DFT results

According to DFT (r2SCAN), Bi2Rh7NiMg10 (Imm2, no. 44) (pair in the middle configuration) has a shortest distance between the two Ni atoms of 4.323 Å.

At the DFT (r2SCAN) level, Pd7NiY2P4 (C2/m, no. 12) (widely separated impurity pair) shows a shortest distance between the two Ni atoms of 4.512 Å.

According to DFT (r2SCAN), Ni2Zn10Ag15Au6 (C2/m, no. 12) (pair in the middle configuration) has a shortest distance between the two Ni atoms of 3.896 Å.

At the DFT-PBEsol level, PtCo2Ni2Fe11 (P1, no. 1) (dopants close together) shows a shortest distance between the two Ni atoms of 2.513 Å.